First-principles data

ruthenium (10-15) surface with adsorbed CH3, lateral cell area: 1.35 nm² by optB88-vdW//rev-vdW-DF2 (remark: at best metastable in rev-vdW-DF2) → mean adsorption energy per adsorbate at 11.8 per nm² (negative values mean binding) -1.76 eV
CO* on Co/Si-terminated CoSi(100), lateral cell area: 1.17 nm² by optB88-vdW//rev-vdW-DF2 (remark: not checked against measurements) → mean adsorption energy per adsorbate at 0.9 per nm² (negative values mean binding) -2.04 eV, mean adsorption energy per adsorbate at 3.4 per nm² (negative values mean binding) -2.05 eV, mean adsorption energy per adsorbate at 5.1 per nm² (negative values mean binding) -2.06 eV, mean adsorption energy per adsorbate at 6.0 per nm² (negative values mean binding) -1.85 eV, mean adsorption energy per adsorbate at 8.5 per nm² (negative values mean binding) -1.44 eV, mean adsorption energy per adsorbate at 10.2 per nm² (negative values mean binding) -1.26 eV
an adlayer of tmeda on Al/Ni-terminated NiAl(110), 1.64 nm² cell, tmeda: tetramethylethylenediamine by RPBE//rev-vdW-DF2 (remark: not checked against measurements) → mean adsorption energy per adsorbate at 0.6 per nm² (negative values mean binding) 0.00 eV, mean adsorption energy per adsorbate at 1.2 per nm² (negative values mean binding) 0.24 eV, mean adsorption energy per adsorbate at 1.8 per nm² (negative values mean binding) 0.38 eV, mean adsorption energy per adsorbate at 2.4 per nm² (negative values mean binding) 0.42 eV
PF3 on Si-terminated t-MoSi2(112), lateral cell area: 1.24 nm² by optB88-vdW//rev-vdW-DF2 (remark: not checked against measurements) → mean adsorption energy per adsorbate at 0.8 per nm² (negative values mean binding) -0.38 eV, mean adsorption energy per adsorbate at 1.6 per nm² (negative values mean binding) -0.38 eV, mean adsorption energy per adsorbate at 2.4 per nm² (negative values mean binding) -0.36 eV, mean adsorption energy per adsorbate at 3.2 per nm² (negative values mean binding) -0.38 eV, mean adsorption energy per adsorbate at 4.0 per nm² (negative values mean binding) -0.37 eV
rhodium (111) surface with adsorbed AlF, lateral cell area: 1.01 nm² by optB88-vdW//rev-vdW-DF2 (remark: not checked against measurements; lies above a mixture of thinner and denser layers in rev-vdW-DF2) → mean adsorption energy per adsorbate at 4.0 per nm² (negative values mean binding) -3.41 eV, mean adsorption energy per adsorbate at 6.0 per nm² (negative values mean binding) -3.36 eV, mean adsorption energy per adsorbate at 9.9 per nm² (negative values mean binding) -3.38 eV
CH3 adlayer on Al-terminated Al3Ti(110), lateral cell area: 1.4 nm² by rev-vdW-DF2 (remark: not checked against measurements; at best metastable in rev-vdW-DF2) → mean adsorption energy per adsorbate at 7.1 per nm² (negative values mean binding) -1.91 eV, mean adsorption energy per adsorbate at 8.6 per nm² (negative values mean binding) -1.85 eV, mean adsorption energy per adsorbate at 10.0 per nm² (negative values mean binding) -1.76 eV
NH3* on Ni/Si-terminated NiSi(111), lateral cell area: 1.16 nm² by RPBE//rev-vdW-DF2 (remark: not checked against measurements) → mean adsorption energy per adsorbate at 0.9 per nm² (negative values mean binding) -0.72 eV
NO adsorbed on Al-terminated θ-CuAl2(001), lateral cell area: 1.46 nm² by rev-vdW-DF2 (remark: not checked against measurements; lies above a mixture of thinner and denser layers in rev-vdW-DF2) → mean adsorption energy per adsorbate at 2.7 per nm² (negative values mean binding) -3.32 eV
molybdenum (110) surface with adsorbed C6H6, lateral cell area: 1.75 nm² by rev-vdW-DF2 (remark: not checked against measurements) → mean adsorption energy per adsorbate at 0.6 per nm² (negative values mean binding) -2.59 eV, mean adsorption energy per adsorbate at 1.1 per nm² (negative values mean binding) -2.55 eV, mean adsorption energy per adsorbate at 1.7 per nm² (negative values mean binding) -2.50 eV, mean adsorption energy per adsorbate at 2.3 per nm² (negative values mean binding) -2.44 eV, mean adsorption energy per adsorbate at 2.9 per nm² (negative values mean binding) -1.90 eV
adlayer of CH3 on the Si termination of MnP-type RhSi(011) in the b < a < c setting, lateral cell area: 1.58 nm² by RPBE//rev-vdW-DF2 (remark: not checked against measurements) → mean adsorption energy per adsorbate at 8.8 per nm² (negative values mean binding) -1.50 eV, mean adsorption energy per adsorbate at 10.1 per nm² (negative values mean binding) -1.36 eV
CO* on Co/Si-terminated CoSi2(110), lateral cell area: 1.21 nm² by rev-vdW-DF2 (remark: not checked against measurements) → mean adsorption energy per adsorbate at 0.8 per nm² (negative values mean binding) -1.72 eV, mean adsorption energy per adsorbate at 3.3 per nm² (negative values mean binding) -1.76 eV, mean adsorption energy per adsorbate at 4.9 per nm² (negative values mean binding) -1.79 eV, mean adsorption energy per adsorbate at 5.8 per nm² (negative values mean binding) -1.67 eV, mean adsorption energy per adsorbate at 6.6 per nm² (negative values mean binding) -1.59 eV, mean adsorption energy per adsorbate at 8.2 per nm² (negative values mean binding) -1.45 eV
an adlayer of CO on Al/Sc-terminated Al3Sc(111), 1.16 nm² cell by optB88-vdW//rev-vdW-DF2 (remark: not checked against measurements; the surface itself rearranges; at best metastable in rev-vdW-DF2; lies above a mixture of thinner and denser layers in rev-vdW-DF2) → mean adsorption energy per adsorbate at 11.2 per nm² (negative values mean binding) -0.79 eV